Calculated properties

| Crystal | System | Method | Near-Fermi-level density of states (DOS, window half-width ≈ 0.2 eV) [states/eV per atom] | Mean magnitude of the group velocity on the Fermi surface [10⁵ m/s] |
|---|---|---|---|---|
| body-centered cubic Mo | pressurized to 2 GPa | LDA | 0.620 | 8.103 |